Computed values

Q: What does GAM give for cubic NaGaH4 (space group F-43m)?
A: The ΔHf is 0.0 eV/atom.